{"compound": "HfF4(100)", "system": "top Hf atom (originally bonded to 6 F) carrying 3 C2H5 (the surface has 3 F fewer), 1.52 nm² cell", "method": "r2SCAN+rVV10", "atoms-in-molecules (AIM) Bader charge of Hf [e]": 2.54, "overall QTAIM (Bader) charge of the ligands [e]": -1.48, "outward displacement of the Hf atom [angstrom]": 0.25, "shortest Hf–surface bond length [angstrom]": 2.13, "number of bonds still linking the Hf atom to the surface": 4}